DFT results

According to MACE-MPA-0 (machine-learned potential), AlCuCoNb [P4mm, tetragonal] has a formation energy of -0.26 eV/atom.